Simulation summary

crystal	symmetry	theory	μs (repulsion due to spin fluctuations)
BaCa2	No. 227	LDA	0.32